Simulation summary

We ran r²SCAN+SOC on Ag2MgHgCl6 (space group R3) and found that its spin splitting ΔE<sub>VB</sub> is 7 meV, its spin-splitting parameter α of the valence band is 0.08 eV Å and its magnitude of the conduction-band spin splitting is 0.00 meV.

When Ca<sub>2</sub>PbFeCl<sub>8</sub> (space group P2/m) is calculated with r²SCAN+U+rVV10 shifted to the HSE06 gap, the principal refractive index at 589 nm (39° from a) is 1.83, the refractive index at 38° from [001] at a wavelength of 589 nm is 1.86 and the refractive index along the b axis at 589 nm is 1.91.

When ordered KSe<sub>0.5</sub>S<sub>2.5</sub> (space group P1) is calculated with r²SCAN+rVV10, the E_above_hull is 103 meV per atom, the crystal binding energy relative to isolated atoms is 3.02 eV/atom and the ρ is 2.18 g/cc.

We ran r2SCAN on ordered Hf<sub>0.25</sub>Zr<sub>0.75</sub>Al<sub>2</sub> (space group R3m) and found that its Fermi-level density of states g(E<sub>F</sub>) in the presence of SOC is 0.20 per eV per atom and its SOC-corrected cohesive energy is 4.87 eV/atom.

We ran r²SCAN+rVV10 on Ba2Te3 (space group I41/amd) and found that its atomic volume is 37.3 Å^3/atom.

We ran r2SCAN on Sr<sub>2</sub>NiRh<sub>3</sub>Sb<sub>4</sub> (space group P-4m2) and found that its atomic volume is 21.9 Å^3/atom.

We ran r²SCAN+U shifted to the HSE06 gap on CsNiNbO<sub>2</sub>F<sub>4</sub> (space group C2) and found that its photon energy hν at the 1 per micron onset of direct absorption is 4.72 eV, its computed offset of the absorption onset above the band gap is 0.18 eV, its photon energy hν at the 10 per micron onset of direct absorption is 5.28 eV, its absorption coefficient at 589 nm from direct transitions is 0.00 per μm and its limiting efficiency of a 0.5-micrometre-thick solar cell based on the direct absorption spectrum is 0.0 %.

When CsCaMnCl<sub>5</sub> (space group C2/c) is calculated with HSE06, the maximum magnitude of the atomic-sphere moment μ(Mn) is 4.36 μ_B.

When tetragonal yttrium oxyfluoride is calculated with r2SCAN, the elastic constant C<sub>11</sub> is 212 GPa, the elastic constant C<sub>12</sub> is 144 GPa, the elastic constant C<sub>13</sub> is 64.4 GPa, the elastic constant C<sub>33</sub> is 257 GPa, the elastic constant C<sub>44</sub> is 36.3 GPa and the elastic constant C<sub>66</sub> is 118 GPa.

When Ni4SbAs (space group Imma) is calculated with r2SCAN, the resistivity × MFP, worst axis is 18.3 ×10⁻¹⁶ Ω m².

We ran r2SCAN on Sc<sub>2</sub>ZrN (space group Immm) and found that its real relative permittivity (n² − k²) at 633 nm is -0.25 and its imaginary part of the dielectric constant at a wavelength of 633 nm is 16.

When Ag<sub>2</sub>In<sub>4</sub>Sn (space group Cm) is calculated with r2SCAN, the shortest Ag–In bond length is 2.78 Å, the Ag–Ag nearest-neighbor distance is 2.84 Å, the shortest Ag–Sn bond length is 2.85 Å and the shortest In–Sn bond length is 2.93 Å.

We ran r2SCAN on Mn4GeS8 (space group R-3m) and found that its main component V<sub>zz</sub> of the EFG tensor at Ge is -1.46 ×10²¹ V/m², its electric field gradient asymmetry η at the germanium nucleus is 0.00, its unsigned quadrupole coupling constant (QCC) of Ge is 6.92 MHz and its position of the highest-frequency peak in the germanium NQR spectrum is 1.15 MHz.

When YSc<sub>2</sub>Zn<sub>2</sub> (space group Cmcm) is calculated with r2SCAN, the real relative permittivity (n² − k²) at 633 nm is 0.07 and the imaginary part of the dielectric constant at a wavelength of 633 nm is 18.

We ran r2SCAN on Ni<sub>4</sub>PtZn (space group Cmmm) and found that its atomic volume is 11.8 Å^3/atom.

When potassium cyanide (space group Cc) is calculated with HSE06, the computed min. direct gap is 6.90 eV and the computed SOC-corrected band gap is 6.80 eV.

When Sr<sub>3</sub>In<sub>4</sub>Sn<sub>4</sub> (space group Immm) is calculated with r2SCAN, the unscreened plasma frequency is 3.88 eV, the rms band velocity at the Fermi level is 7.10 ×10⁵ m/s, the ρ·λ is 25.6 ×10⁻¹⁶ Ω m², the ħω_p,min is 2.79 eV, the Drude plasma energy (maximum over directions) is 4.56 eV and the ρ<sub>0λ</sub> along the best axis is 17.3 ×10⁻¹⁶ Ω m².

When silver vanadium phosphorus oxide (space group C2/m) is calculated with r2SCAN, the electron density-of-states effective mass is 13 m_e, the effective conduction band density of states (300 K) is 1.1e+21 cm^-3, the energy offset of the second conduction band from the first is 0.07 eV, the valence-band hole effective mass is 6.4 m_e, the valence band DOS mass is 6.2 m_e and the effective valence band density of states (300 K) is 3.9e+20 cm^-3.

When Er(ClO<sub>4</sub>)<sub>3</sub>·H<sub>2</sub>O (space group P-1) is calculated with r2SCAN, the avg. Bader vol. (Er) is 12.3 Å³, the avg. Bader vol. (H) is 2.1 Å³, the avg. Bader vol. (Cl) is 5.1 Å³ and the avg. Bader vol. (O) is 15.4 Å³.

When Mg2Ti5C3 (space group R-3m) is calculated with r2SCAN, the Ti 3d projected DOS at the Fermi level (states/eV per Ti atom) is 0.71 and the C 2p projected DOS at the Fermi level (states/eV per C atom) is 0.058.

We ran r2SCAN on Mg<sub>3</sub>Ag<sub>2</sub>Au<sub>4</sub> (space group C2/c) and found that its electronic DOS at the Fermi energy is 0.26 per eV per atom.

When NbPd<sub>3</sub>Se<sub>4</sub> (space group P-43m) is calculated with r²SCAN+rVV10, the position of the reflectivity dip is 650 nm and the minimum reflectance of the dip is 17 %.

When RbHoSnTe3 (space group P21/m) is calculated with r²SCAN+rVV10, the VB1–VB2 splitting is 0.33 eV.

We ran r2SCAN on Mg<sub>5</sub>Pt<sub>4</sub>Ag (space group P4/mmm) and found that its Pt 5d projected DOS at the Fermi level (states/eV per Pt atom) is 0.12 and its Ag 4d projected DOS at the Fermi level (states/eV per Ag atom) is 0.032.